Simulation summary

Crystal & Symmetry & Theory & Volume per atom [Å³ per atom] \\
\hline
orthorhombic titanium nitride fluoride (TiNF) & Imma & HSE & 13 \\